Crystal & Case & Theory & Remark & log10 of the reactive sticking coefficient at 300 °C, neglecting site blocking by the layer \\
\hline
conversion of adsorbed CH₃OH to adsorbed CH₃O plus adsorbed hydrogen on Ru(101̄5) covered beforehand by 0.6 p-cymene per nm² & 1.69 nm² cell, cymene: p-cymene & harmonic transition-state theory on rev-vdW-DF2 & this method missed its lab check on clean surfaces' barriers; the search may have missed a lower arrangement of the layer; any barrier to entering the layer is left out & 0.0 \\
CH₃CH₂OH* dissociating to CH₃CHOH* + H* on Rh(111) at 2.5 Me-amd/nm² & 1.57 nm² cell, Me-amd: N,N'-dimethylacetamidinate & harmonic transition-state theory on optB88-vdW//rev-vdW-DF2 & the same calculation in rev-vdW-DF2 missed its lab check on clean surfaces' barriers; any barrier to entering the layer is left out & -2.5 \\
elementary step (CH₃)₃CNH₂* ⟶ CH₃C(CH₂)(CH₃)NH₂* + H* on an Ir(111) surface precovered with hexafluoroacetylacetonate at 1.9 nm⁻² & 1.61 nm² cell, hfac: hexafluoroacetylacetonate & harmonic transition-state theory on r2SCAN+rVV10//rev-vdW-DF2 & the same calculation in rev-vdW-DF2 missed its lab check on clean surfaces' barriers; any barrier to entering the layer is left out; may be too fast, as any rise to the separated fragments isn't counted & 0.0 \\
the reaction MoOCl4* → MoOCl3* + Cl* on Mo(321) precovered with 7.2 CO per nm² & 1.11 nm² cell & harmonic transition-state theory on optB88-vdW//rev-vdW-DF2 & the same calculation in rev-vdW-DF2 missed its lab check on clean surfaces' barriers; the layer rearranges into a higher form than its reference, and a lower one may exist; any barrier to entering the layer is left out; may be too fast, as any rise to the separated fragments isn't counted & 0.0 \\